Calculated properties

HSE06 on r2SCAN geometries gives an In atom (bonded to 5 O; to 6 O without the defect; 3.10 Å from the defect) at interstitial H (charge +1; as a hydroxyl; nearest metals Ga at 2.3 Å, Ga at 2.6 Å, In at 2.8 Å, In at 3.1 Å and In at 3.1 Å) in amorphous phase of InGaZnO₄ (3 K/ps quench) (remark: such values missed their lab check, which had only other elements; a learned potential made the glass) a QCC C_Q for In-115 of -229 MHz.